DFT results

Formula & System & Functional & Remark & E_F − E_V at p = 10×10¹³ cm⁻² [meV] & E_F − E_V at p = 3×10¹³ cm⁻² [meV] & E_F − E_V at p = 1×10¹³ cm⁻² [meV] & Fermi-level offset E_F − E_c at an n-type sheet carrier concentration of 1×10¹³ cm⁻² [meV] & Fermi-level offset E_F − E_c at an n-type sheet carrier concentration of 3×10¹³ cm⁻² [meV] \\
\hline
NbOI2-type monolayer of NbOBr2 in its polar form & doped by two symmetric gates, carriers at 300 K, atoms held fixed & DFT-PBEsol & not checked against measurements; rough if the carriers fill a light pocket & -2 & 37 & 68 & 18 & 76 \\
NbOI2-type monolayer of NbOCl2 in its polar form & doped by two symmetric gates, carriers at 300 K, atoms held fixed & PBEsol with spin-orbit coupling & not checked against measurements; rough if the carriers fill a light pocket & 6 & 34 & 62 & 17 & 75 \\